{"compound": "OH-terminated amorphous SiO2 (4.1 OH nm⁻²)", "system": "C atom (in C2H7O2Si; bonded to 3 H and O) of the adsorbed product of the step O-SiMe(OMe)2* + H2O → O-SiMe(OH)(OMe)* + MeOH (earlier: SiMe(OMe)3 binds at O-H and loses OMe as MeOH), adsorbed at an areal density of 0.69/nm²", "method": "HSE06 ΔSCF on r2SCAN+rVV10 geometries", "remark": "not checked against measurements; one small patch, and a learned potential made the glass; the surface is metastable, as it has a lower form; the product may have lower forms", "core-level C 1s binding-energy shift (relative to C bonded to 3 H and O in gaseous SiMe(OMe)3) [eV]": 0.05}